Computed values

Al1 Mo2 O8 Tl1 in P$\bar{3}$m1, No. 164 by AK13 → calculated largest spacing between adjacent energy levels near the Fermi level 4.234 eV, calculated occupied-unoccupied gap 4.234 eV